DFT results

Q: What does LDA give for Zn3Al2Ge3N8 in Cmm2 (+2.25% biaxial strain in the (001) plane, other dimensions held)?
A: The density of states within about 0.4 eV of the Fermi energy is 0.027 states/eV per atom.

Task: estimate the PBE result for VFe2Sn in I4/mmm (+0.5% biaxial strain in the (100) plane).
Answer: density of states within about 0.4 eV of the Fermi energy 0.767 states/eV per atom, maximum atom-resolved spin moment 1.480 μ_B, strain energy 0.563 meV/atom and mean biaxial stress (tension positive) 1.462 GPa